Calculated properties

r²SCAN+rVV10 run on rhombohedral platinum(II) bromide (#166) finished: formation energy = 0.0 eV/atom; vs measured: PtBr2 (phase not stated): formation enthalpy = -82 kJ/mol (298 K)
r2SCAN run on tetragonal CdAgPS4 (#82) finished: formation energy = -0.4 eV/atom
r²SCAN+U run on monoclinic Fe2YAsF4 (#12) finished: density = 4.16 g/cm³, energy above competing phases = 196 meV/atom
r2SCAN run on SrAgP (P-62m) finished: density = 5.61 g/cm³, energy above competing phases = 71 meV/atom, cohesive energy = 3.50 eV/atom, states at Fermi level = 0.00 per eV per atom
HSE06 run on rhombohedral Y4As2Te3 (#166) finished: calculated least direct gap = 1.23 eV
HSE06 run on Be2PI (Pmmn) finished: calculated least direct gap = 1.65 eV
PBEsol+DMFT at 600 K run on orthorhombic Cu5YO8Cl (#71), double counting: following, kelvin: 600 finished: magnetic ions' share of the states at the poorer edge of the gap by DMFT, taken as 0 if there is no gap or a wide band sets it = 0.0 %
r2SCAN run on hexagonal Mn6LiGe4Sb2 (#191) finished: formation energy = -0.1 eV/atom